Simulation summary

cubic perovskite KMgH₃, +1.5% biaxial strain in the (001) plane, other dimensions held
functional: DFT (PBEsol)
calculated Eg (direct): 4.418 eV

ZrPd4Te5Se5 [P3m1]
functional: rev-vdW-DF2
formation energy: -0.41 eV per atom

ordered ZnS₀.₈Se₀.₂ [Cm]
functional: HSE06@PBE
calculated band gap Eg: 3.03 eV

ZrVN2 [P4/mmm]
functional: PET-OMat-S (machine-learned potential)
min. optical phonon freq. at Γ (imag. as negative): 143.6 cm^-1

Pb₂CdSeTe₂ [P3̄m1]
functional: DFT (PBE)
Voigt–Reuss–Hill shear modulus: 17.35 GPa
isotropic Young's modulus in the Voigt–Reuss–Hill (VRH) scheme: 45.99 GPa
second-order elastic constant C11: 67.12 GPa
second-order elastic constant C12: 32.70 GPa
second-order elastic constant C13: 33.24 GPa

Ir₆Li₆Zn₂SnGe [Fmm2]
functional: LDA (VWN)
density of states within about 0.4 eV of the Fermi energy: 0.422 states/eV per atom

ordered Zr₀.₅Ti₀.₅Si [Pmc2₁], +2.4% biaxial strain in the (001) plane
functional: DFT (PBEsol)
mean atomic volume: 16.5 Å3/atom

Ba₂AlTaO₆ [Fm3̄m]
functional: DFT (PBEsol)
elastic-constant Debye temperature TD: 525.6 K

TiSi [Cmmm], -0.8% biaxial strain in the (010) plane
functional: DFT (PBEsol)
mean atomic volume: 14.0 Å3/atom

ZrTaSi₂ [Pm]
functional: rSCAN
density of states within about 0.4 eV of the Fermi energy: 0.416 states/eV per atom

OsO₃ [Pm3̄m]
functional: r2SCAN meta-GGA
remark: without LO-TO splitting
highest-frequency Γ mode without LO–TO splitting: 727 cm^-1

Ga₂NP [P3m1], -0.5% biaxial strain in the (0001) plane
functional: MACE-MPA-0 (machine-learned potential)
mean atomic volume: 16.0 Å3/atom

CoInSn2 [P-6m2]
functional: DFT (PBEsol)
remark: doubtful
density of states within about 0.2 eV of the Fermi energy: 0.739 states/eV per atom

ordered ZnSe₀.₂₅Te₀.₇₅ [P3m1]
functional: WC
remark: doubtful: it includes the strain energy of another functional's geometry
formation energy: -0.43 eV per atom

Ga₂Al₂SbAs₃ [Fmm2]
functional: GW (G0W0@PBE)
calculated Eg (direct): 1.358 eV

CdAlS₂Cl [P2/m]
functional: HSE06@PBE
calculated band gap Eg: 2.22 eV

ordered GaTe₀.₇₅Se₀.₂₅ [P3m1], +3% uniaxial strain along [0001]
functional: HSE06@PBE
calculated Eg (direct): 1.121 eV

Cd4Se3Te [Cm]
functional: r2SCAN meta-GGA
harmonic average of the effective mass of holes over crystal directions: 0.228 m₀

MoCo₃ [Pm3̄m]
functional: DFT (PBE)
bulk modulus B: 259 GPa

Li3FeO3 [Pnma]
functional: r2SCAN meta-GGA
max. atomic spin moment ms: 3.880 Bohr magnetons

EuMnBi₂ [P4/nmm], on the lattice of CaMnBi2
functional: DFT (PBEsol)
remark: doubtful
density of states within about 0.2 eV of the Fermi energy: 1.063 states/eV per atom
DOS spin polarization near EF: 56.51 %

CaZrO2Se [P4/mmm]
functional: DFT (PBE)
min. optical phonon freq. at Γ (imag. as negative): -188.0 cm^-1

ordered Zn₀.₂₅Cd₀.₇₅Te [P4̄3m]
functional: PBE+D3
harmonic average of the effective mass of holes over crystal directions: 0.161 m₀

Bi₄NO₄I [C2/m]
functional: HSE06@PBE
calculated Eg (direct): 1.050 eV